DFT results

1. L10 NiFe [P4/mmm], 20 GPa: PW91 electronic DOS in a window of about ±0.2 eV centered on the Fermi energy 0.579 states/eV per atom, ⟨v<sub>F</sub>⟩ 4.975 10⁵ m/s, spin polarization near E<sub>F</sub> -33.55 %, maximum site-projected spin moment 2.585 μ_B; vs lab value: Fe0.5Ni0.5 (alloy, Fm-3m) at ambient pressure: ordered moment 2.54 μB (single crystal, for Fe, 300 K, disordered, neutron scattering)
2. CdZnS<sub>2</sub> [R-3m]: PBE atomic volume 18.7 Å^3/atom
3. Ni<sub>3</sub>NF<sub>12</sub> [Im-3m]: PBE+U unit-cell parameter a 7.589 Å
4. SrMn<sub>2</sub>BiO<sub>6</sub> [I4mm]: PBEsol atomic volume 11.4 Å^3/atom
5. Sr<sub>2</sub>HfTiO<sub>6</sub> [Pmm2]: r2SCAN ΔE<sub>f</sub> -3.59 eV atom⁻¹
6. NbMo<sub>3</sub>S<sub>4</sub>Se<sub>4</sub> [P3m1], biaxially strained by +1.5% in the (0001) plane: GFN1-xTB (tight binding) (remark: doubtful: it relaxed to a cell whose proportions differ from the given one's by over 8%) atomic volume 18.7 Å^3/atom
7. Cd<sub>3</sub>MgS<sub>2</sub>Se<sub>2</sub> [Cmm2]: r2SCAN (remark: without LO-TO splitting) highest optical phonon frequency at Γ 325 cm⁻¹
8. PbMgTa<sub>2</sub>N<sub>4</sub> [I-4m2]: PET-OMat-S (machine-learned potential) atomic volume 12.1 Å^3/atom
9. Zn2PI, sheet: PBE0@PBE theoretical direct band gap 2.833 eV
10. HfCoSi<sub>4</sub> [Amm2]: PET-OMat-S (machine-learned potential) ΔE<sub>f</sub> -0.27 eV atom⁻¹
11. MnFePt<sub>2</sub>Ni<sub>4</sub> [C2/m], +0.75% [001] uniaxial strain: RPBE electronic DOS in a window of about ±0.2 eV centered on the Fermi energy 0.713 states/eV per atom, spin polarization near E<sub>F</sub> -43.95 %, maximum site-projected spin moment 3.482 μ_B
12. cubic perovskite BaTiO<sub>3</sub>: PET-OMAD-S (machine-learned potential) ΔE (vs. Amm2 phase) 5.50 meV/atom
13. Na<sub>2</sub>PdC<sub>2</sub> [P-3m1]: PBEsol (remark: doubtful) mean clamped-ion dielectric constant 7.910, directionally averaged long-wavelength refractive index 2.812
14. Ba<sub>2</sub>LaTaO<sub>6</sub> [R-3]: PBE atomic volume 16.6 Å^3/atom
15. RuNiBi2 [P-3m1], +1.6% biaxial strain in the (0001) plane, other dimensions held: MACE-MPA-0 (machine-learned potential) E<sub>strained</sub> − E<sub>unstrained</sub> 6.316 meV/atom, average in-plane stress (σ<sub>xx</sub> + σ<sub>yy</sub>)/2 (tensile > 0) 2.975 GPa
16. Ti<sub>2</sub>S [P-3m1]: PBEsol electronic DOS in a window of about ±0.2 eV centered on the Fermi energy 0.543 states/eV per atom, ⟨v<sub>F</sub>⟩ 2.212 10⁵ m/s, direction-averaged Drude plasma frequency 2.217 eV, Drude plasma frequency for light polarized in the basal plane 2.028 eV, Drude ħω_p (c-axis component) 2.554 eV, directionally averaged resistivity–mean free path product 28.08 10⁻¹⁶ Ω m²
17. Pd<sub>3</sub>Ag<sub>3</sub>Sn<sub>2</sub> [Pmm2], under +6.75% shear between [010] and [100]: PBEsol electronic DOS in a window of about ±0.2 eV centered on the Fermi energy 0.416 states/eV per atom
18. Nb<sub>3</sub>Sn [Pm-3m], 1.5 GPa: PBE electronic DOS in a window of about ±0.2 eV centered on the Fermi energy 1.025 states/eV per atom, ⟨v<sub>F</sub>⟩ 3.005 10⁵ m/s
19. Li<sub>2</sub>NaGa<sub>2</sub> [I4/mmm]: PBE electronic DOS in a window of about ±0.2 eV centered on the Fermi energy 0.414 states/eV per atom
20. Co2NiSi6 [C2/m], C2/m order: vdW-DF-cx electronic DOS in a window of about ±0.4 eV centered on the Fermi energy 0.234 states/eV per atom
21. PbCd<sub>2</sub>Se<sub>3</sub> [Imm2]: PBEsol conduction-band effective mass 0.34 m0
22. Pb<sub>2</sub>F<sub>2</sub>ClBr [P4mm], -1.5% [100] uniaxial strain: PBE (remark: without LO-TO splitting) highest optical phonon frequency at Γ 270 cm⁻¹
23. NiAs-type MnSe, biaxially strained by -1% in the (0001) plane: PBEsol maximum site-projected spin moment 3.756 μ_B, E<sub>strained</sub> − E<sub>unstrained</sub> 1.122 meV/atom, average in-plane stress (σ<sub>xx</sub> + σ<sub>yy</sub>)/2 (tensile > 0) -1.036 GPa
24. AuCuSnBi [P3m1]: r2SCAN theoretical bandgap energy 0.00 eV